Q: What does r²SCAN give for CaFe6Al6 (Immm)?
A: The formation energy from the elements is -0.24 eV per atom.

Q: What does r2SCAN+rVV10 give for CuAl31Bi16P16 (C2)?
A: The formation energy from the elements is -0.27 eV per atom.

Q: What does HSE give for rhombohedral La8GaAl7O24 (R-3)?
A: The formation energy from the elements is -3.36 eV per atom.

Task: estimate the r²SCAN result for FeIr3 (I4/mmm).
Answer: formation energy from the elements 0.20 eV per atom

Task: estimate the r²SCAN result for Cr3S4-type Co3Se4.
Answer: formation energy from the elements -0.30 eV per atom
In the lab, Co0.75Se (alloy) shows a formation enthalpy of -54.5 kJ/mol, or -0.323 eV/atom (298.15 K, recalculated from high-temperature measurements).

Task: estimate the r²SCAN result for tetragonal La2Cu4Ge3As (P4mm).
Answer: formation energy from the elements -0.64 eV per atom

Q: What does r²SCAN give for LaTh4N5 (I4/m)?
A: The formation energy from the elements is -1.71 eV per atom.

Task: estimate the r2SCAN+rVV10 result for triclinic MoZn16Sn15Sb16As16 (P1).
Answer: formation energy from the elements -0.12 eV per atom

Q: What does r2SCAN0 give for triclinic Ca16Zr15TiO48 (P-1)?
A: The formation energy from the elements is -3.63 eV per atom.

Q: What does r²SCAN give for In24SbAs7O56 (C2)?
A: The formation energy from the elements is -1.69 eV per atom.

Task: estimate the r2SCAN+rVV10 result for Pb31SnSe32 (Pm-3m).
Answer: formation energy from the elements -0.66 eV per atom

Q: What does r²SCAN give for orthorhombic ZrTi2O (Cmmm)?
A: The formation energy from the elements is -1.56 eV per atom.